DFT results

BaLaSn2Zn2 in #164 was studied in PBEsol (remark: without LO-TO splitting), where its highest phonon wavenumber at q = 0 (without LO–TO splitting) equals 196 cm-1.

Within r2SCAN, Al5As3In2Sb4 in #160 (remark: without LO-TO splitting) is found to have a highest phonon wavenumber at q = 0 (without LO–TO splitting) of 369 cm-1.

C2Ti2V in #166 was studied in PET-OMat-S (machine-learned potential) (remark: without LO-TO splitting), where its highest phonon wavenumber at q = 0 (without LO–TO splitting) equals 652 cm-1.

Within PBEsol, Cd4MgS2Se3 in #160 (-1.5% [0001] uniaxial strain) (remark: without LO-TO splitting) is found to have a highest phonon wavenumber at q = 0 (without LO–TO splitting) of 313 cm-1.

Within Stillinger-Weber (force field), Hg3SSe2 in #156 (remark: without LO-TO splitting) is found to have a highest phonon wavenumber at q = 0 (without LO–TO splitting) of 338 cm-1.

Within r2SCAN, AuGeSb in #156 (with the lattice vectors of AuGeAs) (remark: without LO-TO splitting) is found to have a highest phonon wavenumber at q = 0 (without LO–TO splitting) of 170 cm-1.

Within PBEsol, InLuO3 in #11 (remark: without LO-TO splitting) is found to have a highest phonon wavenumber at q = 0 (without LO–TO splitting) of 609 cm-1.

Within PBEsol, AgCa2In in #123 (remark: without LO-TO splitting) is found to have a highest phonon wavenumber at q = 0 (without LO–TO splitting) of 173 cm-1.

Within HSE06, Cd5S3Te2 in #119 (-0.75% [001] uniaxial strain) (remark: without LO-TO splitting) is found to have a highest phonon wavenumber at q = 0 (without LO–TO splitting) of 265 cm-1.

Ge2O3 in P21/c was studied in MACE-MPA-0 (machine-learned potential) (remark: without LO-TO splitting), where its highest phonon wavenumber at q = 0 (without LO–TO splitting) equals 603 cm-1.

Ti4TaC4 in I4/m was studied in MACE-MPA-0 (machine-learned potential) (remark: without LO-TO splitting), where its highest phonon wavenumber at q = 0 (without LO–TO splitting) equals 668 cm-1.

Within r2SCAN, O3Te in #167 (+1% [0001] uniaxial strain) (remark: without LO-TO splitting) is found to have a highest phonon wavenumber at q = 0 (without LO–TO splitting) of 840 cm-1.

Within rVV10, Se6SnTaTi in #156 (remark: without LO-TO splitting) is found to have a highest phonon wavenumber at q = 0 (without LO–TO splitting) of 268 cm-1.

β-Bi2O11Ti4 (biaxial ε_∥ = -2%, (001) plane) was studied in PET-OMat-S (machine-learned potential) (remark: without LO-TO splitting), where its highest phonon wavenumber at q = 0 (without LO–TO splitting) equals 863 cm-1.

Ba2ZnO2ClBr in I4mm was studied in GAM (remark: without LO-TO splitting), where its highest phonon wavenumber at q = 0 (without LO–TO splitting) equals 365 cm-1.

Bi2CsF7 in #65 (+1.5% [001] uniaxial strain) was studied in HSE06 (remark: without LO-TO splitting), where its highest phonon wavenumber at q = 0 (without LO–TO splitting) equals 449 cm-1.